Relaxed structures from a DFT study of Ge on As's site in Ga7AlAs8 (F-43m)

They can include metastable forms and reference structures, such as a clean host or a free molecule. Learned potentials proposed many of the starting structures, and made any amorphous part.

A periodic cell (Al4As31Ga28Ge, charge -1), relaxed in r2SCAN:
64
Lattice="0 11.3396 0 -11.3396 0 0 0 0 11.3396" pbc="T T T"
Ga -8.503 2.836 -0.001
Ga -5.671 5.668 0.013
As -7.073 1.417 1.403
As -1.417 1.422 1.411
As -4.252 4.231 1.416
As -9.922 4.266 1.402
As -7.107 7.086 1.416
As -1.416 7.088 1.417
As -9.918 9.921 1.411
As -4.251 9.921 1.416
Ga -8.504 0.016 2.825
Ga -2.83 0 2.833
Ga -11.322 2.835 2.826
Ga -2.847 5.67 2.83
Ga -11.338 8.508 2.834
Ga -5.669 8.492 2.831
Ga -5.709 2.861 2.865
Ga -8.476 5.63 2.864
As -4.249 1.414 4.234
Ge -7.058 4.282 4.246
As -1.411 4.255 4.244
As -9.924 7.088 4.235
As -7.083 9.928 4.246
As -1.407 9.931 4.245
As -9.926 1.412 4.261
As -4.253 7.086 4.266
Ga -8.46 2.881 5.603
Ga -2.827 8.513 5.65
Al -11.338 0.001 5.663
Ga -5.664 0.012 5.67
Ga -2.838 2.836 5.659
Ga -11.328 5.674 5.669
Al -5.676 5.661 5.675
Ga -8.503 8.501 5.659
As -7.099 1.429 7.074
As -1.41 1.425 7.08
As -9.91 4.241 7.074
As -4.233 4.264 7.093
As -7.075 7.103 7.091
As -1.417 7.094 7.082
As -9.914 9.93 7.079
As -4.245 9.922 7.084
Ga -8.489 0.008 8.494
Ga -2.832 0.011 8.498
Ga -11.33 2.849 8.493
Ga -5.664 2.834 8.49
Ga -8.505 5.676 8.491
Ga -2.825 5.671 8.509
Ga -11.328 8.507 8.497
Ga -5.668 8.513 8.507
As -9.921 1.418 9.913
As -4.257 1.414 9.925
As -7.084 4.254 9.915
As -1.409 4.253 9.915
As -9.926 7.082 9.926
As -4.256 7.083 9.925
As -7.085 9.928 9.915
As -1.416 9.922 9.916
Ga -11.336 0.003 11.335
Ga -2.832 2.845 11.327
Al -0.006 5.664 11.338
Ga -8.494 8.507 11.327
Ga -2.835 8.504 11.338
Al -5.674 11.333 11.338

A periodic cell (Al4As31Ga28Ge, charge -1), relaxed in r2SCAN:
64
Lattice="0 11.3396 0 -11.3396 0 0 0 0 11.3396" pbc="T T T"
Al -0.005 5.671 0.007
Al -5.67 11.337 0.006
As -7.09 1.42 1.417
As -1.407 1.426 1.42
As -9.921 4.251 1.417
As -4.25 4.257 1.415
As -7.085 7.091 1.416
As -1.428 7.094 1.41
As -9.915 9.934 1.421
As -4.25 9.914 1.412
Ga -8.505 0.001 2.84
Ga -2.837 0.004 2.824
Ga -5.666 2.835 2.83
Ga 0 2.836 2.84
Ga -8.506 5.673 2.831
Ga -2.826 5.68 2.83
Ga -11.338 8.504 2.823
Ga -5.662 8.514 2.831
As -7.089 4.251 4.25
As -1.421 4.255 4.249
As -7.087 9.919 4.249
As -1.419 9.922 4.247
As -9.937 1.404 4.264
As -4.257 1.415 4.257
As -9.925 7.086 4.256
As -4.26 7.08 4.256
Ga -8.511 2.831 5.666
Ga -2.828 2.837 5.666
Al -5.675 5.666 5.674
Ga -0.005 5.664 5.668
Ga -8.504 8.512 5.668
Ga -2.837 8.504 5.67
Ga -5.678 11.334 5.669
Al -0.012 11.329 5.69
As -7.093 1.416 7.091
As -1.438 1.418 7.087
As -9.925 4.248 7.091
As -4.252 4.251 7.085
As -7.088 7.089 7.086
As -1.406 7.085 7.081
As -9.924 9.904 7.087
As -4.254 9.935 7.081
Ga -5.671 2.836 8.508
Ga -0.004 2.82 8.506
Ga -8.505 5.671 8.508
Ga -2.837 5.68 8.501
Ga -5.66 8.504 8.501
Ga -0.027 8.524 8.537
Ga -8.521 11.337 8.506
Ga -2.815 11.315 8.537
As -9.929 1.412 9.943
As -4.268 1.416 9.918
As -7.088 4.253 9.921
As -1.419 4.254 9.919
As -9.926 7.073 9.919
As -4.253 7.088 9.935
As -7.086 9.923 9.92
Ge -1.408 9.933 9.907
Ga -8.505 2.837 11.33
Ga -2.837 2.827 11.334
Ga -5.67 5.671 11.33
Ga -8.514 8.503 11.334
Ga -2.798 8.547 11.298
Ga -0.035 11.305 11.319

A periodic cell (Al8As63Ga56Ge, charge -1), relaxed in r2SCAN:
128
Lattice="-11.3396 0 11.3396 0 11.3396 11.3396 -11.3396 11.3396 0" pbc="T T T"
As -1.42 1.418 1.417
As -4.253 4.256 1.42
As -7.082 7.086 1.419
As -9.921 9.919 1.418
Ga -11.341 8.504 2.842
Ga -14.174 11.338 2.842
As -4.255 1.42 4.257
As -7.087 4.252 4.253
As -1.418 4.253 4.252
As -9.92 7.084 4.257
As -4.256 7.085 4.251
As -12.756 9.923 4.26
As -7.087 9.921 4.252
As -9.926 12.756 4.254
Al -5.668 5.669 5.669
Ga -14.176 8.504 5.683
Ga -8.506 8.515 5.674
Al -11.338 11.341 5.68
Ga -5.671 11.341 5.669
Ga -14.164 14.173 5.674
As -7.082 1.419 7.086
As -9.919 4.256 7.086
As -4.256 4.251 7.083
As -12.743 7.088 7.088
As -7.088 7.083 7.081
As -1.421 7.087 7.087
As -15.592 9.935 7.088
As -9.924 9.913 7.084
As -4.253 9.919 7.087
As -12.765 12.756 7.082
As -7.088 12.756 7.088
As -9.923 15.592 7.089
Ga -11.342 2.842 8.504
Ga -14.177 5.683 8.502
Ga -8.505 5.675 8.514
Ga -16.998 8.503 8.502
Ga -11.368 8.538 8.537
Ga -5.68 8.505 8.505
Ga -19.837 11.338 8.505
Ga -14.14 11.31 8.536
Ga -8.52 11.339 8.502
Ga -17.003 14.172 8.515
Ga -11.341 14.161 8.503
Ga -14.174 16.999 8.506
As -9.921 1.419 9.919
As -12.756 4.263 9.922
As -7.087 4.252 9.919
As -15.593 7.087 9.935
As -9.925 7.085 9.912
As -4.254 7.086 9.92
As -18.418 9.924 9.923
Ge -12.758 9.92 9.924
As -7.093 9.925 9.923
As -1.418 9.922 9.922
As -15.594 12.753 9.913
As -9.923 12.758 9.934
As -4.254 12.756 9.926
As -12.755 15.587 9.925
As -7.088 15.592 9.921
As -9.924 18.426 9.927
Ga -11.337 0.002 11.341
Ga -14.173 2.843 11.336
Ga -8.503 2.838 11.343
Al -11.338 5.682 11.34
Ga -5.672 5.668 11.341
Ga -19.836 8.505 11.336
Ga -14.143 8.535 11.311
Ga -8.52 8.503 11.338
Al -16.999 11.342 11.342
Ga -11.37 11.306 11.306
Al -5.675 11.339 11.338
Ga -14.176 14.159 11.338
Ga -8.506 14.173 11.331
Al -11.339 17.003 11.34
Ga -14.177 19.843 11.343
As -9.924 4.256 12.755
As -12.766 7.083 12.755
As -7.087 7.09 12.754
As -15.594 9.913 12.754
As -9.921 9.935 12.758
As -4.254 9.926 12.757
As -18.425 12.756 12.755
As -12.745 12.755 12.754
As -7.088 12.757 12.755
As -15.589 15.592 12.755
As -9.922 15.589 12.757
As -12.752 18.425 12.755
Ga -11.336 2.837 14.175
Ga -14.165 5.674 14.174
Ga -8.505 5.67 14.173
Ga -17.004 8.515 14.172
Ga -11.341 8.503 14.16
Ga -19.843 11.344 14.176
Ga -14.178 11.34 14.159
Ga -8.506 11.333 14.173
Ga -17.011 14.177 14.174
Ga -11.348 14.171 14.171
Ga -5.67 14.172 14.172
Ga -14.176 17.011 14.176
Ga -8.506 17.008 14.172
Ga -17.009 19.843 14.176
As -9.924 7.089 15.591
As -12.756 9.926 15.584
As -7.088 9.923 15.592
As -15.592 12.757 15.591
As -9.924 12.757 15.59
As -18.427 15.595 15.593
As -12.756 15.592 15.591
As -15.592 18.428 15.594
Ga -11.337 5.669 17.008
Ga -14.172 8.506 16.999
Al -11.34 11.339 17.002
Ga -19.844 14.175 17.007
Ga -14.177 14.177 17.01
Ga -8.506 14.171 17.008
Al -17.009 17.01 17.008
Ga -11.35 17.01 17.011
Ga -19.843 19.842 17.01
Ga -17.008 22.669 17.011
As -9.922 9.927 18.424
As -12.753 12.757 18.423
As -15.593 15.596 18.426
As -18.424 18.426 18.425
Ga -11.336 8.504 19.841
Ga -14.175 11.344 19.842
Ga -17.008 14.176 19.841
Ga -19.843 17.012 19.842
Ga -17.008 17.01 22.669

A periodic cell (Al4As31Ga28Ge, charge -1), relaxed in HSE06:
64
Lattice="0 11.3396 0 -11.3396 0 0 0 0 11.3396" pbc="T T T"
Al -0.005 5.671 0.007
Al -5.67 11.337 0.006
As -7.09 1.42 1.417
As -1.407 1.426 1.42
As -9.921 4.251 1.417
As -4.25 4.257 1.415
As -7.085 7.091 1.416
As -1.428 7.094 1.41
As -9.915 9.934 1.421
As -4.25 9.914 1.412
Ga -8.505 0.001 2.84
Ga -2.837 0.004 2.824
Ga -5.666 2.835 2.83
Ga 0 2.836 2.84
Ga -8.506 5.673 2.831
Ga -2.826 5.68 2.83
Ga -11.338 8.504 2.823
Ga -5.662 8.514 2.831
As -7.089 4.251 4.25
As -1.421 4.255 4.249
As -7.087 9.919 4.249
As -1.419 9.922 4.247
As -9.937 1.404 4.264
As -4.257 1.415 4.257
As -9.925 7.086 4.256
As -4.26 7.08 4.256
Ga -8.511 2.831 5.666
Ga -2.828 2.837 5.666
Al -5.675 5.666 5.674
Ga -0.005 5.664 5.668
Ga -8.504 8.512 5.668
Ga -2.837 8.504 5.67
Ga -5.678 11.334 5.669
Al -0.012 11.329 5.69
As -7.093 1.416 7.091
As -1.438 1.418 7.087
As -9.925 4.248 7.091
As -4.252 4.251 7.085
As -7.088 7.089 7.086
As -1.406 7.085 7.081
As -9.924 9.904 7.087
As -4.254 9.935 7.081
Ga -5.671 2.836 8.508
Ga -0.004 2.82 8.506
Ga -8.505 5.671 8.508
Ga -2.837 5.68 8.501
Ga -5.66 8.504 8.501
Ga -0.027 8.524 8.537
Ga -8.521 11.337 8.506
Ga -2.815 11.315 8.537
As -9.929 1.412 9.943
As -4.268 1.416 9.918
As -7.088 4.253 9.921
As -1.419 4.254 9.919
As -9.926 7.073 9.919
As -4.253 7.088 9.935
As -7.086 9.923 9.92
Ge -1.408 9.933 9.907
Ga -8.505 2.837 11.33
Ga -2.837 2.827 11.334
Ga -5.67 5.671 11.33
Ga -8.514 8.503 11.334
Ga -2.798 8.547 11.298
Ga -0.035 11.305 11.319

A periodic cell (Al4As31Ga28Ge, net moment 1 μB), relaxed in HSE06:
64
Lattice="0 11.3396 0 -11.3396 0 0 0 0 11.3396" pbc="T T T"
Al -0.007 5.67 0.006
Al -5.669 11.335 0.007
As -7.091 1.415 1.415
As -1.427 1.412 1.409
As -9.926 4.25 1.415
As -4.256 4.258 1.418
As -7.086 7.086 1.419
As -1.428 7.079 1.417
As -9.928 9.912 1.409
As -4.262 9.912 1.418
Ga -8.506 0.011 2.836
Ga -11.331 2.836 2.837
Ga -5.667 2.838 2.833
Ga -8.502 5.673 2.834
Ga -2.832 5.679 2.838
Ga -5.662 8.509 2.838
Ga -0.009 8.499 2.829
Ga -2.843 11.333 2.829
As -7.09 4.249 4.25
As -1.423 4.252 4.248
As -9.925 7.085 4.25
As -7.091 9.916 4.247
As -1.42 9.922 4.249
As -9.94 1.401 4.259
As -4.257 1.415 4.251
As -4.259 7.082 4.262
Ga -5.67 0.005 5.674
Ga -8.508 2.833 5.663
Ga -2.832 2.841 5.667
Ga -11.334 5.672 5.674
Al -5.673 5.668 5.673
Ga -8.501 8.508 5.668
Ga -2.831 8.51 5.676
Al -0.013 11.329 5.685
As -7.095 1.417 7.084
As -1.432 1.422 7.078
As -9.925 4.246 7.085
As -4.257 4.253 7.082
As -7.087 7.083 7.082
As -1.412 7.09 7.091
As -9.92 9.911 7.077
As -4.251 9.928 7.091
Ga -2.815 0.018 8.544
Ga -5.675 2.843 8.504
Ga -0.008 2.832 8.501
Ga -8.498 5.667 8.504
Ga -2.837 5.677 8.505
Ga -11.322 8.526 8.544
Ga -5.664 8.504 8.505
Ga -8.509 11.333 8.5
As -9.92 1.42 9.919
As -4.281 1.425 9.921
As -7.089 4.253 9.919
As -1.421 4.253 9.92
As -9.917 7.059 9.922
As -4.259 7.082 9.928
As -7.086 9.923 9.921
Ge -1.436 9.904 9.902
Ga -11.338 0.002 11.32
Ga -8.499 2.842 11.337
Ga -2.844 2.839 11.333
Ga -5.672 5.671 11.335
Ga -8.501 8.497 11.331
Ga -2.814 8.527 11.322

A periodic cell (Al4As31Ga28Ge, charge -1), relaxed in DD-RSH-CAM:
64
Lattice="0 11.3396 0 -11.3396 0 0 0 0 11.3396" pbc="T T T"
Al -0.004 5.672 0.006
Al -5.669 11.338 0.006
As -7.086 1.414 1.412
As -1.406 1.426 1.42
As -9.927 4.255 1.413
As -4.25 4.257 1.415
As -7.084 7.091 1.415
As -1.424 7.087 1.406
As -9.915 9.935 1.42
As -4.256 9.919 1.408
Ga -8.506 0.001 2.841
Ga -2.837 0.003 2.824
Ga -5.667 2.835 2.83
Ga -0.001 2.835 2.841
Ga -8.506 5.673 2.831
Ga -2.827 5.679 2.831
Ga -5.662 8.513 2.832
Ga 0.001 8.504 2.823
As -1.421 4.255 4.248
As -7.087 9.92 4.249
As -9.94 1.401 4.268
As -4.255 1.416 4.255
As -7.084 4.256 4.256
As -9.924 7.087 4.254
As -4.264 7.077 4.26
As -1.414 9.927 4.253
Ga -8.511 2.83 5.667
Ga -2.828 2.837 5.667
Al -5.675 5.666 5.674
Ga -0.005 5.664 5.668
Ga -8.504 8.513 5.668
Ga -2.838 8.503 5.671
Ga -5.678 11.334 5.669
Al -0.011 11.33 5.689
As -7.093 1.415 7.09
As -1.433 1.412 7.082
As -9.925 4.248 7.091
As -4.258 4.256 7.08
As -7.084 7.083 7.082
As -1.406 7.085 7.08
As -9.93 9.908 7.083
As -4.255 9.935 7.081
Ga -5.671 2.836 8.508
Ga -0.005 2.82 8.506
Ga -8.506 5.67 8.509
Ga -2.837 5.679 8.5
Ga -5.661 8.504 8.501
Ga -0.028 8.523 8.537
Ga -8.521 11.336 8.506
Ga -2.816 11.315 8.538
As -9.928 1.413 9.942
As -4.271 1.413 9.921
As -7.088 4.254 9.921
As -1.414 4.259 9.925
As -9.929 7.07 9.922
As -4.252 7.089 9.934
As -7.082 9.927 9.926
Ge -1.407 9.934 9.906
Ga -8.504 2.837 11.331
Ga -2.838 2.826 11.334
Ga -5.67 5.671 11.33
Ga -8.514 8.503 11.334
Ga -2.798 8.547 11.299
Ga -0.035 11.305 11.319

A periodic cell (Al4As31Ga28Ge, net moment 1 μB), relaxed in DD-RSH-CAM:
64
Lattice="0 11.3396 0 -11.3396 0 0 0 0 11.3396" pbc="T T T"
Al -0.009 5.668 0.008
Al -5.671 11.334 0.008
As -7.089 1.414 1.412
As -1.427 1.413 1.41
As -9.927 4.253 1.412
As -4.256 4.258 1.418
As -7.085 7.086 1.419
As -1.426 7.077 1.416
As -9.927 9.912 1.41
As -4.264 9.915 1.416
Ga -8.506 0.011 2.837
Ga -11.33 2.836 2.837
Ga -5.666 2.838 2.833
Ga -8.502 5.673 2.834
Ga -2.832 5.678 2.838
Ga -5.663 8.508 2.838
Ga -0.008 8.499 2.829
Ga -2.843 11.334 2.829
As -1.423 4.252 4.247
As -9.925 7.085 4.249
As -7.091 9.917 4.247
As -9.944 1.398 4.262
As -4.257 1.415 4.251
As -7.087 4.252 4.252
As -4.262 7.079 4.265
As -1.417 9.925 4.25
Ga -5.671 0.006 5.674
Ga -8.508 2.833 5.663
Ga -2.833 2.841 5.665
Ga -11.333 5.671 5.674
Al -5.673 5.667 5.674
Ga -8.5 8.508 5.667
Ga -2.831 8.51 5.676
Al -0.015 11.328 5.686
As -7.096 1.417 7.084
As -1.429 1.422 7.074
As -9.924 4.246 7.085
As -4.258 4.256 7.08
As -7.084 7.082 7.079
As -1.411 7.089 7.09
As -9.92 9.913 7.073
As -4.252 9.929 7.091
Ga -2.819 0.023 8.542
Ga -5.676 2.844 8.502
Ga -0.007 2.831 8.501
Ga -8.497 5.666 8.502
Ga -2.837 5.678 8.505
Ga -11.318 8.522 8.542
Ga -5.663 8.504 8.506
Ga -8.509 11.334 8.5
As -9.919 1.421 9.919
As -4.287 1.425 9.925
As -7.089 4.253 9.919
As -1.418 4.256 9.922
As -9.918 7.053 9.926
As -4.26 7.081 9.928
As -7.083 9.925 9.923
Ge -1.435 9.905 9.901
Ga -11.336 0.004 11.322
Ga -8.499 2.842 11.337
Ga -2.844 2.84 11.333
Ga -5.672 5.67 11.336
Ga -8.501 8.497 11.331
Ga -2.817 8.524 11.324
